At the optB88-vdW//rev-vdW-DF2 level, the reaction (CH3)2NNH2* → N(CH3)2* + NH2* on Pt(111) (remark: not checked against measurements) shows a ΔrE for separately adsorbed species of -0.28 eV.
At the r²SCAN+rVV10//rev-vdW-DF2 level, the reaction Ni(cyclo[CCHCHCHCH])(Cp)* → Ni(Cp)* + cyclo[CCHCHCHCH]* on Al-terminated Ni2Al3(10-11) (remark: this method puts whole depositions too far uphill) shows a ΔrE for separately adsorbed species of -0.84 eV.
According to r²SCAN+rVV10//rev-vdW-DF2, the reaction Rh(CH2CHCH2)(CO)2* + O* → Rh(CH2CHCH2)(CO)* + CO2* on Rh(100) (remark: this method puts whole depositions too far uphill) has a ΔrE for separately adsorbed species of 0.40 eV.
According to r²SCAN+rVV10, the reaction Se-Se + H2O → Se-OH + H-Se of one molecule with one Se-Se bond in As₂Se₃ (amorphous) (lowest value found among bonds of this type) (remark: this method missed its lab check on reaction energies; a learned potential made the glass) has a reaction energy ΔE referenced to the isolated molecule and the bare glass, negative if favorable of 0.90 eV.
At the RPBE//rev-vdW-DF2 level, the reaction HfCpCl2* → HfCpCl* + Cl* on Si-terminated HfSi(210) (axes b < c < a) (remark: this method puts whole depositions too far uphill) shows a ΔrE for separately adsorbed species of 0.38 eV.
At the RPBE//rev-vdW-DF2 level, the elementary step Al(CH₃CH(CH₂)CH₃)3Cl(ads) → Al(CH₃CH(CH₂)CH₃)2Cl(ads) + CH₃CH(CH₂)CH₃(ads) on ZrAl₃(110) (D0₂₃ structure, Al termination) (remark: this method puts whole depositions too far uphill) shows a ΔrE for separately adsorbed species of -0.37 eV.
According to r²SCAN on r²SCAN+rVV10 geometries, the reaction Si-N + H2S → Si-SH + H-N of one molecule with one Si-N bond in amorphous SiOCN with 11% H (modelled as Si40O40N18C10H14) (at one 1.75 Å bond picked for a low product, with the attacked Si bonded to 2 O and 2 N, and the leaving N to 3 Si at angles of 125° and 126° to the bond) (remark: the same calculation in r2SCAN+rVV10 missed its lab check on reaction energies; the glass is a bond-switching model) has a reaction energy ΔE referenced to the isolated molecule and the bare glass, negative if favorable of -0.40 eV.
At the optB88-vdW//rev-vdW-DF2 level, the reaction Hf(N(CH3)2)2Cp(NH)* → Hf(N(CH3)2)Cp(NH)* + N(CH3)2* on Hf/N-terminated HfN(100) (remark: this method puts whole depositions too far uphill) shows a ΔrE for separately adsorbed species of -0.15 eV.
According to RPBE//r²SCAN+rVV10, the etch step (*N)2(*NH)Si(OH) + H2O(g) → (*N)(*NH)Si(OH)2 + *NH (H2O breaking the Si-N back bond (to *N)) on a-Si₃N₄ surface at coverages of 4.3 nm⁻² for NH₂ and 4.3 nm⁻² for NH (Si site with initial bond lengths Si-O 1.64 Å and Si-N 1.71, 1.79, 1.86 Å, breaking the 1.86 Å bond, 1.16 nm² cell) (remark: not checked against measurements; its edge-sharing tetrahedra may be unusually reactive; one patch of a glass that a learned potential made; one site of one small amorphous model; the surface is metastable, as it has a lower form) has a reaction energy from separated reactants to product of -1.32 eV.
At the RPBE//r²SCAN+rVV10 level, the reaction O-H* + AlCl3 → O-AlCl2* + HCl (first ligand exchange) on hydroxylated monoclinic ZrO₂(-111), with 2.3 terminal OH, 2.3 bridging OH and 2.3 H₂O per nm² (1.33 nm² surface cell) (remark: not checked against measurements; other bonds change too) shows a reaction energy with reactants and products at infinite separation of -0.87 eV, a ΔE_rxn from separated reactants to products still adsorbed on the surface of -1.08 eV and a desorption energy of the gas-phase product of 0.21 eV.
At the r²SCAN+rVV10//rev-vdW-DF2 level, Ir(acac)(CO)(a) → Ir(acac)(a) + CO(a) at Ir(100) (acac: acetylacetonate) (remark: this method puts whole depositions too far uphill) shows a ΔrE for separately adsorbed species of -0.22 eV.
According to PBE0-D3(BJ) on r²SCAN+rVV10 geometries, the reaction Ga-O + NH3 → Ga-NH2 + H-O of one molecule with one Ga-O bond in InGaZnO₄ (amorphous) (for cleavage of an individual 2 Å Ga–O bond chosen for a low-lying transition state, target Ga bearing 5 O, departing O shared by 2 Ga and 2 In at 93°, 100° and 121° to that bond) (remark: the same calculation in r2SCAN+rVV10 missed its lab check on reaction energies; a learned potential made the glass; other bonds change too; the search is unsure in glasses with a metal; the attacked bond doesn't fully break) has a reaction energy ΔE referenced to the isolated molecule and the bare glass, negative if favorable of 0.16 eV.
According to rev-vdW-DF2, the reaction SiH4* → SiH3* + H* on Si-terminated NiSi2(111) precovered with 15.6 Ni per nm² (1.15 nm² cell) (remark: not checked against measurements) has a ΔrE for separately adsorbed species of -0.16 eV.
At the r²SCAN+rVV10//rev-vdW-DF2 level, CH₃CNCH(CH₂)CH₂(a) → CH₂CH(CH₂)N(a) + CH₃C(a) at the Al-terminated NiAl(100) surface (remark: not checked against measurements) shows a ΔrE for separately adsorbed species of -0.71 eV.
According to r²SCAN+rVV10//rev-vdW-DF2, SiH₃Cl* → SiH₂Cl* + H* on Ni-precovered Ni/Si-terminated NiSi(111) (7.8 Ni/nm²) (1.16 nm² surface supercell) (remark: not checked against measurements; an adsorbed state may be short-lived; it may split as it lands) has a ΔrE for separately adsorbed species of -1.04 eV.
At the RPBE//rev-vdW-DF2 level, the reaction CH₂CHCH* → CHCHCH* + H* on Ni-terminated δ-Ni₂Si(100) (axes b < a < c) precovered with 15.3 Si per nm² (1.05 nm² surface supercell) (remark: not checked against measurements; the surface itself rearranges) shows a ΔrE for separately adsorbed species of 0.25 eV.